Simulation summary

(NF3)(CF4) (Pc) by BSE on r2SCAN → linear dichroism at the N 1s absorption edge 13.73 Mb, BSE core-exciton binding energy of the first N K-edge peak 9.3 eV
triclinic Al11NO15 (P1, no. 1) by BSE on r2SCAN → linear dichroism at the N 1s absorption edge 1.03 Mb, BSE core-exciton binding energy of the first N K-edge peak -0.1 eV
triclinic CF5NO (P1, no. 1) by BSE on r2SCAN → linear dichroism at the N 1s absorption edge 24.16 Mb, BSE core-exciton binding energy of the first N K-edge peak 9.7 eV
monoclinic F6GeN2O8S2 (P21/c, no. 14) by BSE on r2SCAN → linear dichroism at the N 1s absorption edge 25.54 Mb, BSE core-exciton binding energy of the first N K-edge peak 7.2 eV